DFT results

In the lab, O2Ru (P42/mnm) shows a = 4.51, c = 3.11 Å (tetragonal) and a density of 6970 kg/m³ (tetragonal, 298 K). According to PBEsol, rutile-type O2Ru has a lattice constant a of 4.466 Å, a lattice constant c of 3.094 Å, a density of 7.160 g/cm³, a mean distance to the nearest neighbour of 1.934 Å and a shortest distance from Ru to another atom of 1.934 Å. According to PET-OMAD-S (machine-learned potential), pyrite-type CdSe2 has a bulk modulus of 54 GPa.